First-principles data

Calculations on Mn on In's site in bixbyite In2O3 in Ia-3 (charge 0, spin 2, on the In site with 6 O at a mean 2.19 Å, about C2 symmetry, nucleus: In with 6 O at 2.16 to 2.24 Å, 3.75 Å from the atom with the most spin, mean of 2 alike) with r2SCAN on HSE06 geometries yield a NQCC of ¹¹⁵In of 149 MHz and a net spin within the atom's Voronoi cell of 0.003 electrons.